Simulation summary

MoSi$_2$/TiN/MoSi$_2$ heterostructure with C11b (110) leads and a rocksalt (111) spacer that is N-terminated and 3 atomic planes thick, bottom-to-top order, 3:7:3 commensurate interface supercell (surface cells per layer), max. strain 0.8%, layer-to-layer twist of close-packed rows 19°, then 19° by r²SCAN (remark: an idealized interface) -> vertical distance between the facing atomic planes of TiN and the MoSi$_2$ below it 1.66 Å, minimum Si–N separation across the lower MoSi$_2$/TiN interface 1.82 Å, minimum Si–Ti separation across the lower MoSi$_2$/TiN interface 2.98 Å, minimum Mo–N separation across the lower MoSi$_2$/TiN interface 2.13 Å, minimum Mo–Ti separation across the lower MoSi$_2$/TiN interface 2.75 Å
elementary reaction SiF$_4$* → SiF$_3$* + F* on Si-terminated MoSi$_2$(112) (tetragonal phase) at a preadsorbed Si coverage of 7.3 nm⁻², supercell area of 1.24 nm² by harmonic transition-state theory on optB88-vdW//rev-vdW-DF2 (remark: the same calculation in rev-vdW-DF2 missed its lab check on clean surfaces' barriers; the surface itself rearranges; the layer rearranges into a lower form than its reference; the search may have missed a lower arrangement of the layer) -> log10 of the backward rate constant in site⁻¹ s⁻¹ at 300 °C and unit coverages 2.0
a free-standing (010) film of 6 cation layers cut from polar orthorhombic (Pca21) HfO2, polar axis c, with 2 × (O added as a peroxide) on each face per 26 Å² cell by HSE06 on r2SCAN+rVV10 geometries (remark: not checked against measurements) -> γ$_{surf}$ (mean of both faces, relative to the crystal and free O2 at 0 K) 2.27 J/m2, energy with respect to the bulk monoclinic (P21/c) phase and isolated O$_2$ at 0 K 695.3 meV per cation, bulk energy of the parent phase with respect to monoclinic P21/c bulk 72.4 meV per cation, energy to add oxygen from O$_2$ to the adsorbate-free film as peroxide, per added atom (negative if downhill) 0.285 eV, abs(E$_{vac}$(top face) − E$_{vac}$(bottom face)) 1.44 eV, change in ionization potential relative to the bare film (from the bulk VBM, averaged over both surfaces) 1.15 eV
InGaZnO$_4$ (amorphous, low density, 4.75 g/cm³), O atom (of a hydroxyl; neighbours In at 2.20 Å (which has 4 O), In at 2.25 Å (5 O), In at 2.34 Å (6 O); H at 0.972 Å; 0.97 Å from the defect) at interstitial H (charge +1; as a hydroxyl; nearest metals In at 2.5 Å, In at 2.6 Å, In at 2.7 Å, Zn at 2.9 Å and Ga at 3.2 Å) by r2SCAN ΔSCF (remark: a learned potential made the glass; without the cell's charged background, about 0.2 eV higher per unit of positive charge) -> O 1s core-level binding energy shift relative to the O average in the defect-free film 2.17 eV